## In2STe2 (space group P2/m)
BEEF-vdW results
density of electronic states g(E) within roughly 0.2 eV on either side of the Fermi level: 0.356 states/eV per atom